| Formula | Symmetry | Case | experimental value | Functional | Remark | ΔE_f [eV atom⁻¹] |
|---|---|---|---|---|---|---|
| ZnAg2C2O6 | P-3 | - | - | DFT-LDA | doubtful: it includes the strain energy of another functional's geometry | -1.15 |
| trigonal Cd2Mg4S5Se | P3m1, no. 156 | - | - | WC | doubtful: it includes the strain energy of another functional's geometry | -1.15 |
| tetragonal ordered Hf0.25Zr0.25Ti0.5O2 | P-42m, no. 111 | - | - | DFT-LDA | doubtful: it includes the strain energy of another functional's geometry | -3.74 |
| monoclinic gallium lutetium oxide GaLuO3 | P2/m, no. 10 | - | - | r2SCAN meta-GGA | - | -2.63 |
| rhombohedral Cd4SnS3Te2 | R3m, no. 160 | - | - | optB88-vdW | doubtful: it includes the strain energy of another functional's geometry | -0.51 |
| CTe2 | Pnma | - | - | DFT-LDA | doubtful: it includes the strain energy of another functional's geometry | 1.36 |
| Co3AuNi4 | Cm | - | - | DFT (PBEsol) | - | 0.12 |
| C2HgN2O2 | Cmce | - | formation enthalpy 268 kJ/mol (298 K, mercury fulminate) | mBEEF | doubtful: it includes the strain energy of another functional's geometry | 0.37 |
| rhombohedral PtCu6 intermetallic | R-3, no. 148 | - | - | r2SCAN meta-GGA | - | -0.08 |
| monoclinic MgCu2SiS2Se2 | C2, no. 5 | - | - | DFT (PBEsol) | - | -0.63 |
| ZrTeS2 | Pm | - | - | r2SCAN+D3(BJ) | - | -1.20 |
| orthorhombic La4PdPtAl2 intermetallic | Pmm2, no. 25 | - | - | r2SCAN meta-GGA | - | -0.71 |
| orthorhombic ordered In0.5Al0.5P0.5Sb0.5 | P222_1, no. 17 | - | - | DFT (PBEsol) | - | -0.18 |
| In7Pb5 | Pmm2 | - | - | HSE06 hybrid DFT | doubtful: it includes the strain energy of another functional's geometry | 0.00 |
| tetragonal WOs2Ga intermetallic | P4/mmm, no. 123 | - | - | RPA@r2SCAN | - | 0.02 |
| cubic titanium indium oxide Ti6In2O | Fm-3m, no. 225 | - | - | MACE-MPA-0 (machine-learned potential) | - | -0.75 |
| cubic NbMo intermetallic | Pm-3m, no. 221 | - | - | PET-OMAD-S (machine-learned potential) | - | -0.11 |
| rhombohedral Zr2OsCo intermetallic | R-3m, no. 166 | - | - | HSE06 hybrid DFT | not the ground state | -0.63 |
| monoclinic Co3PtPd3Al intermetallic | C2/c, no. 15 | - | - | PET-OMat-S (machine-learned potential) | - | -0.16 |
| tetragonal barium zinc gallium germanide BaZnGa2Ge | I-4m2, no. 119 | - | - | BLYP | doubtful: it includes the strain energy of another functional's geometry | -0.35 |
| AlGaSSe2 | Cm | Cm order with 57% unlike pairs | - | PET-OMAD-S (machine-learned potential) | - | -0.73 |
| tetragonal Sc5Ru4Ga intermetallic | P4/mmm, no. 123 | - | - | vdW-DF2 | - | -0.67 |
| tetragonal CrHfPt6 intermetallic | P4/mmm, no. 123 | - | - | DFT-LDA | - | -0.63 |
| Ga5Al3TeSe7 | P3m1 | - | - | SCAN | doubtful: it includes the strain energy of another functional's geometry | -0.66 |
| SnSi2O6 | C222 | C222 order with 33% unlike pairs | - | DFT-LDA | doubtful: it includes the strain energy of another functional's geometry | -2.40 |
| orthorhombic strontium indium gallium oxide SrInGaO4 | Imma, no. 74 | - | - | SevenNet-l3i5 (machine-learned potential) | - | -1.97 |
| monoclinic tin carbide Sn4C5 | C2/m, no. 12 | - | - | HSE06 hybrid DFT | doubtful: it includes the strain energy of another functional's geometry | 1.81 |
| rhombohedral gadolinium neodymium oxide GdNdO2 | R-3m, no. 166 | - | - | DFT (PBEsol) | - | -3.03 |
| tetragonal lanthanum manganese iridium phosphide La2MnIr3P4 | P-4m2, no. 115 | - | - | DFT-LDA | doubtful: it includes the strain energy of another functional's geometry | -1.05 |
| Rb2PdHg2Cl8 | C2/m | - | - | SCAN+rVV10 | doubtful: it includes the strain energy of another functional's geometry | -1.26 |
| Ni2GeSi | P4/nmm | - | - | WC | doubtful: it includes the strain energy of another functional's geometry | -0.37 |
| tetragonal barium platinum arsenide BaPt2As | I-42d, no. 122 | - | - | PET-MAD-S 1.6 (machine-learned potential) | doubtful | -0.94 |